DFT (PBE) gives GaAl (space group R-3m, No. 166) (remark: doubtful) an energy relative to the Aem2 structure of -26.2 meV/atom.